Calculated properties

1. Cu₄Ca₃SrN₄ (space group No. 44): r²SCAN volume 16.7 Å^3/atom